First-principles data

Re2SbS2 (P21/m) / DFT (PBE) / mean distance from Re to its 3 nearest neighbours: 2.361 Å